DFT results

formula, space group, case, method, vacuum work function [eV]
Ga2Mg, -, "film with its surfaces parallel to the (0001) planes, approximately 10 Å thick, with Sn on the outermost Ga sites", HSE06, 4.57
(100) tetragonal BiPd2Ca2 surface, "P4/mbm, tetragonal", d_slab = 3.9 Å, PBEsol, 2.91